Simulation summary

Task: estimate the r2SCAN meta-GGA result for interstitial F at the C core of the 90° Shockley partial in SiC [F4̄3m, #216] (Burgers vector 1/6⟨112⟩, line along ⟨110⟩, glide plane (111), core structure: glide set, with the double-period reconstruction, one defect per 12.3 Å of line) (remark: this method missed its lab check in Si).
Answer: binding energy to the dislocation (positive if they attract, Fermi level 0.52 eV above the valence band) 3.12 eV and binding energy to the dislocation (positive if they attract, Fermi level 1.72 eV above the valence band) 2.34 eV

Q: What does HSE06 on r²SCAN geometries give for interstitial Pd at the 90° Shockley partial in Ge [Fd3̄m, #227] (Burgers vector 1/6⟨112⟩, line along ⟨110⟩, glide plane (111), core structure: glide set, with the double-period reconstruction, one defect per 16.1 Å of line) (remark: the same calculation in r2SCAN missed its lab check in Si; an electronic state is unsure)?
A: The binding energy to the dislocation (positive if they attract, charge 0) is 0.84 eV.

Q: What does r2SCAN meta-GGA give for C on As's site at the As core of the 90° Shockley partial in AlAs [F-43m] (Burgers vector 1/6⟨112⟩, line along ⟨110⟩, glide plane (111), core structure: glide set, with the double-period reconstruction, one defect per 16.1 Å of line) (remark: this method missed its lab check in Si; includes the potential of a charged line, which depends on the cell)?
A: The binding energy to the dislocation (positive if they attract, Fermi level 0.78 eV above the valence band) is 0.98 eV and the binding energy to the dislocation (positive if they attract, Fermi level 1.18 eV above the valence band) is 0.98 eV.

Task: estimate the dielectric-dependent r²SCAN hybrid on r²SCAN geometries result for interstitial O at the Ga core of the perfect 60° dislocation in GaAs [F4̄3m, #216] (Burgers vector 1/2⟨110⟩, line along ⟨110⟩, glide plane (111), core structure: glide set, with a 5/7 ring and a single period, one defect per 16.0 Å of line) (remark: the same calculation in r2SCAN missed its lab check in Si).
Answer: binding energy to the dislocation (positive if they attract, charge 0) 2.34 eV

Task: estimate the r2SCAN meta-GGA result for interstitial K at the perfect 60° dislocation in Si [Fd3̄m, #227] (Burgers vector 1/2⟨110⟩, line along ⟨110⟩, glide plane (111), core structure: glide set, with a 5/7 ring and its core atoms paired along the line, one defect per 15.4 Å of line) (remark: this method missed its lab check).
Answer: binding energy to the dislocation (positive if they attract, Fermi level 0.21 eV above the valence band) 4.51 eV and binding energy to the dislocation (positive if they attract, Fermi level 0.34 eV above the valence band) 4.51 eV

Task: estimate the HSE06 on r²SCAN geometries result for Cd on Ga's site at the threading edge (a-type) dislocation in GaN [P6₃mc, #186] (Burgers vector 1/3⟨11-20⟩, line along [0001], glide plane (1-100), core structure: 8 ring, one defect per 10.4 Å of line) (remark: the same calculation in r2SCAN missed its lab check in Si; the clean core has a lower form, which was corrected for).
Answer: binding energy to the dislocation (positive if they attract, charge -1) 1.99 eV and binding energy to the dislocation (positive if they attract, charge 0) 2.75 eV

Q: What does r2SCAN meta-GGA give for Ge on Al's site at the perfect basal screw dislocation in AlN [P6₃mc, #186] (Burgers vector 1/3⟨11-20⟩, line along ⟨11-20⟩, core structure: shuffle set, in the middle of a six-membered ring, one defect per 12.4 Å of line) (remark: this method missed its lab check in Si)?
A: The binding energy to the dislocation (positive if they attract, Fermi level 0.28 eV above the valence band) is 0.13 eV and the binding energy to the dislocation (positive if they attract, Fermi level 4.6 eV above the valence band) is 2.18 eV.

Task: estimate the HSE06 on r²SCAN geometries result for In on Ga's site at the Ga core of the perfect 60° dislocation in GaP [F4̄3m, #216] (Burgers vector 1/2⟨110⟩, line along ⟨110⟩, glide plane (111), core structure: glide set, with a 5/7 ring and a single period, one defect per 15.4 Å of line) (remark: the same calculation in r2SCAN missed its lab check in Si).
Answer: binding energy to the dislocation (positive if they attract, Fermi level 0.28 eV above the valence band) 0.40 eV and binding energy to the dislocation (positive if they attract, Fermi level 1.51 eV above the valence band) 0.45 eV